Computed values

compound	space group	functional	result
alpha-lithium metagallate	-	derived from DFT (r2SCAN)	Eg (r2SCAN starting point of G0W0) 4.88 eV
orthorhombic Hf-Ta-Re compound HfTaRe	#74	r²SCAN	ΔHf -0.4 eV/atom